We ran rev-vdW-DF2 on an anti-aligned SnS₂ bilayer with a lateral offset midway between those of AbC AcB and AbC BaC stacking (sites lettered from the bottom, anions in capitals, in an applied vertical field D/ε0, positive upward, atoms held fixed) (remark: not checked against measurements) and found that its E_tot − E_tot(AbC AcB stacking) at displacement field D/ε0 = 2 V/nm is 19.46 meV per unit cell.